Simulation summary

[ωB97M-V//ωB97X-D3(BJ)] gas-phase dissociative electron attachment e⁻ + W(tBu)F5 → WF5 + tBu⁻ (remark: not checked against measurements): thermodynamic threshold (T = 0 K) = 1.80 eV
[ωB97M-V//r2SCAN+rVV10] amorphous AlF₃ model, reaction Al* + PMe3(g) → Al(PMe3)* at a top Al atom (originally bonded to 5 F), periodic surface cell, 1.39 nm² in area (remark: not checked against measurements; a state may be metastable; one site of one small amorphous model): reaction energy of the ligand's uptake = -1.07 eV
[HSE06 (partly with r2SCAN force constants) + T-matrix and Boltzmann transport] cubic indium oxide, In vacancy, In position of site symmetry S₆, defect charge -3, electron-phonon scattering not included (remark: the same calculation in r2SCAN missed its lab check on dopants that give free carriers; the defect's scattering is probably a little low; rough, as it's largely extrapolated to long waves; a lower structure may have been missed; this charge state may not be the stable one): κL at room temperature with 1 × 10²¹ defects/cm³ = 4.34 W/(m·K)
[RPBE + defect scattering theory] NiAl3 in Pnma, #62, substitutional chlorine on the aluminum site, the 4c Al site (remark: not checked against measurements): orientationally averaged specific residual resistivity (dilute limit) = 36.0 μΩ cm per at.%
[RPBE] a single Mo adatom on Cu(100) with Au in a quarter of its top layer (remark: not checked against measurements; the adatom is metastable, as it's lower once it enters or rearranges the surface; the added element's arrangement is assumed): ΔE_hop, easy direction = 0.453 eV, exchange-mechanism migration barrier of the adatom at the surface = 0.416 eV
[ωB97M-V//ωB97X-D3(BJ)] gas-phase dissociation HfMe(NMe2)⁻ → Hf(NMe2) + CH3⁻ (remark: not checked against measurements; more diffuse functions might bind the anion more): fragmentation energy at 0 K = 3.07 eV
[transition-state theory on rev-vdW-DF2//r2SCAN+rVV10] hydrogen-passivated silicon (110) surface outside the reaction site, reaction Si2H6(g) → Si2H5* + H* (dissociative adsorption) at two bonded surface atoms (bare Ge and bare Ge), slab model with a 1.25 nm² lateral cell (remark: r2SCAN+rVV10 missed its lab check on barriers): decadic logarithm of the rate per available site in 1/s, from the gas phase over the barrier, at 1 Torr and 400 °C = -1.2, decadic logarithm of the rate per available site in 1/s, from the gas phase over the barrier, at 1 Torr and 600 °C = -0.4, decadic logarithm of the rate per available site in 1/s, from the gas phase over the barrier, at 1 Torr and 800 °C = 0.1, decadic logarithm of the rate per available site in 1/s, from the gas phase over the barrier, at 1 Torr and 1000 °C = 0.4, log10[k(400 °C)/s⁻¹], starting from the adsorbed state = 6.7, log10[k(600 °C)/s⁻¹], starting from the adsorbed state = 7.9
[r2SCAN+rVV10//rev-vdW-DF2] SiCl3 adsorbed on Mo(110) (remark: the same calculation in rev-vdW-DF2 missed its lab check; some starts fell apart, so it may be short-lived): formation energy (gas-phase references: HCl, SiH₄, H₂) = -4.69 eV
[DD-PBE0 + transition-state theory with r2SCAN prefactors] two H sitting in one O vacancy of amorphous In-Ga-Zn oxide having In:Ga:Zn = 2:3:1, per-site values, averaged (remark: a learned potential made the glass; not checked against measurements): lg of the lowest-barrier 2 metal–H → metal–H + hydroxyl rate in s⁻¹, 0 charge state, 100 °C = -5.5, lg of the lowest-barrier 2 metal–H → metal–H + hydroxyl rate in s⁻¹, 0 charge state, 250 °C = -0.2, lg of the lowest-barrier 2 metal–H → metal–H + hydroxyl rate in s⁻¹, 0 charge state, 400 °C = 2.8
[harmonic transition-state theory on rev-vdW-DF2] elementary step cyclo[CH(SiCl₂)CHCHCHCH]_ads → cyclo[CH(SiCl)CHCHCHCH]_ads + Cl_ads at the Si-terminated CoSi₂(111) surface (remark: this method missed its lab check on barriers): 200 °C forward rate constant, log10(k/s⁻¹) = 9.4, 300 °C forward rate constant, log10(k/s⁻¹) = 10.1, 400 °C forward rate constant, log10(k/s⁻¹) = 10.5, log10 kb (s⁻¹ per site, unit coverages) at 300 °C = 10.4
[B3LYP-D4/C-PCM] third transition state in the aqueous cleavage of the V-O bond of VO(OH)2-OVO(OH)2 (a cluster model of V2O5) by HF with H3O⁺, 3 further explicit waters, etchant at 1 mol/L, its parts already together, a path on which the metal first binds the new group; at this point: V-O breaks: internuclear distance of the scissile V–O bond to the leaving group = 3.155 Å, unsigned wavenumber of the imaginary mode = 46 cm-1
[binary-encounter-Bethe (BEB) theory on Hartree-Fock orbitals with an ωB97M-V threshold] gaseous OsOF3, name: trifluorooxoosmium (remark: not checked against measurements; Hartree-Fock's electronic state may differ from DFT's): electron-impact total ionization cross section (TICS) at 100 eV = 7.66 Å², electron-impact total ionization cross section (TICS) at 200 eV = 7.12 Å², electron-impact total ionization cross section (TICS) at 500 eV = 4.75 Å², electron-impact total ionization cross section (TICS) at 1000 eV = 3.04 Å²
[PBE0-D3(BJ)//ωB97X-D3(BJ)] gaseous Ga(iPr)3, name: triisopropylgallium: vertical ionisation energy (VIE) = 8.01 eV
[HSE06] beta-silicon nitride, Feᵢ, charge +2, spin 2, about Ci symmetry, nucleus: Fe with 6 N at 2.38 Å, part of the defect and with the most spin (remark: transition-metal guests' couplings missed their lab check; the orbital term is left out, and may be large): isotropic ⁵⁷Fe hyperfine coupling constant A_iso = -16.2 MHz, axial component T of the ⁵⁷Fe hyperfine tensor (A∥ = a_iso + 2T) = 5.78 MHz
[r2SCAN] ruthenium aluminide (RuAl) in Pm3̄m, no. 221, unsupported 0.43-nm-thick nanosheet with (111) faces, made, 5-layer slab, Al-terminated on both sides (remark: this method missed its lab check on elements' work functions; magnetic here, unlike the bulk, perhaps spuriously): electron work function = 4.61 eV
[r2SCAN+rVV10] monoclinic HfO₂, space group P21/c, with Ce substituted on 6.25% of the cation sublattice, epitaxially strained to the (111) plane of the polar phase at +3% biaxial strain, in its own lowest-energy orientation, single Hf₃₀Ce₂O₆₄ SQS: cell volume divided by the number of cation sites = 34.12 Å^3, σ∥ (mean in-plane stress, tensile positive) = 0.8 GPa
[r2SCAN-D4//PBE0-D3(BJ)] the gas-phase reaction SiH3F → SiH2 + HF: reaction enthalpy at 298 K = 369.3 kJ/mol
[HSE06] interstitial O near the interface of amorphous HfO2 on amorphous SiO2, 2.2 Å into the amorphous SiO2 from interface 2, bonded to 1 O + 1 Si at charge 0, bonded to 1 Hf + 1 Si at charge -2 (remark: one site in one model; shallow levels aren't counted; includes a wider rearrangement of the stack): stable charge state at the VBM of amorphous HfO₂ = 0.00 e, stable charge q with the Fermi energy at the amorphous HfO₂ conduction-band edge = -2 e
[ωB97M-V//ωB97X-D3(BJ)] the gas-phase dissociation BHBr2⁻ → BHBr⁻ + Br (remark: not checked against measurements): fragmentation energy at 0 K = 3.94 eV
[DD-RSH-CAM] diamond-cubic Ge in Fd-3m, Ba on Ge's site (remark: a further charge may be stable; this method missed its lab check): most positive thermodynamically stable charge state = 0.00 e
[r2SCAN] β1-AlCu₃ in Fm3̄m, no. 225 (remark: not checked against measurements; the lattice has imaginary phonons at 295 K in one or more functionals): Cu s contribution to the projected density of states at the Fermi level = 12 %, Cu p-state weight in the summed PDOS at EF = 13 %, PDOS_Cu-d(EF)/ΣPDOS(EF) = 31 %, Al s contribution to the projected density of states at the Fermi level = 6 %, Al p-state weight in the summed PDOS at EF = 38 %
[rev-vdW-DF2//r2SCAN+rVV10] SO₂ adsorbed on the amorphous SiO₂ surface carrying 4.1 OH per square nanometre, molecular adsorbate, areal density 0.69 nm⁻² (remark: the same calculation in r2SCAN+rVV10 missed its lab check; one small patch, and a learned potential made the glass; the surface is metastable, as it has a lower form; at best metastable, as a reacted form is lower in r2SCAN+rVV10): E_ads (negative for stable adsorption) = -0.56 eV
[DD-PBE0 on HSE06 geometries] wurtzite gallium nitride, As_N, charge +1, spin 1/2, about C1 symmetry, nucleus: Ga with 4 N at 1.96 to 1.97 Å, 3.27 Å from the atom with the most spin (remark: the isotropic part lacks core polarization): ⁶⁹Ga isotropic hyperfine coupling = -18.0 MHz, dipolar hyperfine coupling T(⁶⁹Ga) (A∥ = A_iso + 2T) = 1.23 MHz
[PBEsol ΔSCF on r2SCAN+rVV10 geometries] hydroxylated monoclinic HfO₂(001) surface (7.6 bridging OH/nm²), surface Hf atom (bonded to 6 O, and to Cl of the adsorbate; 1.1 Å below the adsorbate-free surface's top heavy atom) beside the adsorbed product of the step O-H* + HfCl4 → O-HfCl3* + HCl, coverage 0.95 × 10¹⁴ cm⁻² (remark: its lab check passed, but had no case like this; the product may have lower forms; less sure for a transition metal in a compound): Hf 4f7/2 core-level shift with respect to the substrate line = -0.03 eV
[LAK on r2SCAN geometries] a-In–Ga–Zn–O with cation ratio In:Ga:Zn = 3:1:2, In atom (bonded to 6 O; 2.92 Å from the defect) at interstitial H (charge +1; as a hydroxyl; nearest metals Zn at 2.5 Å, Ga at 2.5 Å, In at 2.6 Å, In at 2.8 Å and In at 2.9 Å) (remark: such values missed their lab check, which had only other elements; a learned potential made the glass; the sign means little, as η is near 1): ¹¹⁵In C_Q = 157 MHz
[r2SCAN] amorphous In-Ga-Zn oxide (In:Ga:Zn = 2:1:2), Zn atom (bonded to 4 O; 2.74 Å from the defect) at interstitial H (charge +1; as a hydroxyl; nearest metals In at 2.6 Å, In at 2.7 Å, Zn at 2.7 Å, Zn at 2.8 Å and Zn at 3.0 Å) (remark: not checked against measurements; a learned potential made the glass; without the cell's charged background, about 0.2 eV higher per unit of positive charge; with the core hole its sign may differ): initial-state Zn 1s core-level binding energy shift relative to the Zn average in the defect-free film = 0.17 eV, Zn 1s BE shift (initial state only, same atom, defective minus pristine) = 0.06 eV
[HSE06 (relaxed in HSE06)] F_O in a-InGaZnO₄, O site with d(O–Zn) = 1.91 Å and d(O–In) = 2.09, 2.18, 2.27 Å in the defect-free cell (remark: a learned potential made the glass; not checked against measurements; one site in one model): (+/-) defect level below the bottom of the conduction band = -0.38 eV
[RPBE on rescaled rev-vdW-DF2 geometries] Al/Ir-terminated IrAl(110) with one Ir atom 0.3 Å below the surface replaced by N, nitrogen relaxes away from the ideal site (remark: the same calculation in rev-vdW-DF2 missed its lab check on pure metals): ΔE for host + NH₃(g) → host with N in place of one Ir + 3/2 H₂(g) + Ir(s) = 3.31 eV, impurity segregation energy, E(this site) − E(same site type 4.4 Å deep) = -0.83 eV
[scalar-relativistic r2SCAN] krypton–lanthanum neutral-atom pair in isolation, most stable electronic state found, E = 0 for the dissociated atoms (remark: not checked against measurements): interatomic potential energy U(r) at r = 0.8 Å = 591.0 eV, interatomic potential energy U(r) at r = 0.9 Å = 378.7 eV, interatomic potential energy U(r) at r = 1 Å = 254.6 eV
[RPBE//rev-vdW-DF2] CH₃C(CH₂)C(CH₃)CH₃ on the (101̄5) surface of ruthenium (remark: the same calculation in rev-vdW-DF2 missed its lab check): formation energy (reference species: CH₄(g), H₂(g)) = 4.91 eV
[PBEsol] rock-salt ZrC in Fm-3m: cell length a = 4.669 Å [lab value: a = 4.68 Å (fcc)]
[RPBE//rev-vdW-DF2] MoO₂(NH₂)Cl₂* + H* → MoO₂(NH₂)Cl* + HCl* on the Mo/N-terminated β-Mo₂N(001) surface (remark: close to its periodic image, so may depend on the cell's size; only an estimate, as no saddle converged): activation energy relative to the separately adsorbed reactants = 1.80 eV